Compound  Space group  Theory  Formation energy [eV/atom]
CuMg14MnO16  Pmmm  r²SCAN+U  -2.83
ScMgAg4  Cmmm  DFT-r2SCAN  -0.20
tetragonal CaGeIr₂Si  I4mm  DFT-r2SCAN  -0.89
orthorhombic NbRh  Pmma  DFT-r2SCAN  -0.43
monoclinic Ca₅Ge₅Si₂  C2/m  DFT-r2SCAN  -0.52
hexagonal Ba₂Ga₃Si  P-6m2  DFT-r2SCAN  -0.56
orthorhombic F₄GeRb₂  Cmcm  DFT-r2SCAN  -2.68
monoclinic Br₅ClPb₃  C2/m  r²SCAN+rVV10  -1.06
rhombohedral AmBi₆O₁₂  R-3  DFT-r2SCAN  -1.48
rhombohedral Ga₃MgNi₄  R-3m  DFT-r2SCAN  -0.35
orthorhombic Rh₅V₂W  Pbam  DFT-r2SCAN  -0.32
Al3AsTe3  Cm  r²SCAN+rVV10  -0.53
Ti8TaBi2  C2/m  DFT-r2SCAN  -0.12
Sr3Ir2O7  P2/c  DFT-r2SCAN  -2.02
BaSrPd2As4  Amm2  DFT-r2SCAN  -0.90
monoclinic In₂La₂Sn  C2/m  DFT-r2SCAN  -0.70
MnZr4Te8  C2/m  r²SCAN+rVV10  -1.01
monoclinic CFe₂La₂Sn₂  C2/m  DFT-r2SCAN  -0.42
hexagonal CuNi₅  P-6m2  DFT-r2SCAN  0.05
AgMg3(CO3)4  C2  DFT-r2SCAN  -1.87
Mg5Au6Al  Immm  DFT-r2SCAN  -0.58
tetragonal AmAtO  P4/nmm  r²SCAN+rVV10  -2.46
monoclinic I₄SrYb  P2/m  r²SCAN+rVV10  -1.83
Zr2Sn  P4/nmm  DFT-r2SCAN  -0.52
tetragonal Cu₃NiPt₁₂  P4/mmm  DFT-r2SCAN  -0.13
monoclinic Ni₂Pt  Pm  DFT-r2SCAN  -0.08
monoclinic IrSn₃Sr₃  C2/m  DFT-r2SCAN  -0.69
hexagonal Au₂InLa  P6₃/mmc  DFT-r2SCAN  -0.77
tetragonal Hf₃Mn₂Zn  P4/mmm  DFT-r2SCAN  -0.09
W3MoTe6Se2  P-6m2  r²SCAN+rVV10  -0.23
tetragonal Mg₂NbPt₃  P4/mmm  DFT-r2SCAN  -0.83
rhombohedral Cu₃S₃Tm  R-3  DFT-r2SCAN  -1.02